Computed values

HSE06 gives rhombohedral VSn [R-3m] (remark: doubtful: it includes the strain energy of another functional's geometry) an E − E(P6/mmm) of 450.0 meV/atom.
HSEsol predicts that cubic ScZn2 [Fd-3m] (remark: doubtful: it includes the strain energy of another functional's geometry) has an E − E(P6/mmm) of 21.96 meV/atom.
LDA gives cubic TiCu2 [Fd-3m] (remark: doubtful: it includes the strain energy of another functional's geometry) an E − E(P6/mmm) of 132.4 meV/atom.